r2SCAN+rVV10 run on hydroxylated ZrO2(-111) in the monoclinic phase, with 4.5 bridging OH/nm², bis(2,4-dimethylpentadienyl)ruthenium adsorbed, 1.33 nm² cell finished: shortest carbon–zirconium distance, from the molecule to the surface = 2.93 angstrom, sum of the Bader net atomic charges over the adsorbed molecule = 0.02 e